DFT results

* PdAl2 (Fm-3m), r2SCAN structure: HSE06 + Boltzmann transport with a constant relaxation time (remark: the same calculation in r2SCAN missed its lab check on Hall coefficients for a constant mean free path) ordinary R<sub>H</sub> at 295 K (low-field limit, negative if electron-like) 0.670 ×10⁻¹⁰ m³/C